Simulation summary

crystal; symmetry; case; method; remark; result; observed
ScInGaN3; P-3m1; in the ScInAlN3 lattice; PBE; -; lowest zone-center optical phonon frequency (negative if imaginary) 77.73 cm-1; -
Pb3Si; P-4m2; -; PBEsol; -; ΔE_f 0.42 eV per atom; -
RhPt; R-3m; -; r2SCAN; -; ΔE_f -0.01 eV per atom; -
ScAg2; I4/mmm; in the ScCu2 lattice; PBEsol+SOC; -; theoretical E_gap 0.00 eV; -
cubic perovskite yttrium orthoaluminate; Pm-3m; -; PBEsol; -; bulk elastic modulus 216 GPa; YAlO3 (Pnma): bulk modulus = 192 GPa
Mg2SnSiN4; C2; -; r2SCAN; -; "a-axis length 10.06 Å; b lattice parameter 4.702 Å; cell parameter along the c axis 9.282 Å; density ρ 4.296 g/cm3; mean nearest-neighbour (NN) spacing 1.891 Å; β angle of the conventional unit cell 117.7 °"; -
CdTeMoO6; P-42_1m; (001)-plane biaxial strain: -1.2%; PBE+D3(BJ); -; ε_zz (z normal to the (001) plane) 0.916 %; -
sinoite (disilicon dinitride oxide); -; P = 15 GPa; GW (G0W0 from PBE); -; theoretical E_gap 7.71 eV; -
Hf3ZrO8; I-42m; -; revPBE; doubtful: it includes the strain energy of another functional's geometry; energy relative to the Pmm2 ordering 0.095 meV per atom; -
TiWO5; Amm2; -; LAK; doubtful: it includes the strain energy of another functional's geometry; ΔE_f -2.72 eV per atom; -
Sn2PtS4Se2; -; 2D form, both in-plane lattice constants changed by +1.6%; HSE06@PBE; -; theoretical E_gap 2.20 eV; -
Sn7Ge2Si7; P3m1; P = 4 GPa; PET-MAD-S 1.6 (machine-learned potential); -; volume 25.0 Å³/atom; -
Fe3NiB4; Imm2; -; PBE; -; magnetization M 0.44 μB per atom; -
Mn6RuPtN2; P4/mmm; (001)-plane biaxial strain: +0.75%; PBE; doubtful; "DOS near E_F (about ±0.2 eV) 0.708 states/eV per atom; spin polarization near the Fermi level 13.12 %; maximum site-projected spin moment 3.130 μB"; -
tantalum disilicide (TaSi2); I4/mmm; -; PBEsol; without LO-TO splitting; top zone-centre optical mode 350 cm-1; -
rock-salt CsBr; Fm-3m; at 1 GPa; SCAN; -; theoretical E_gap 5.04 eV; CsBr (Pm-3m) at ambient pressure: band gap = 7.5 eV (mean value)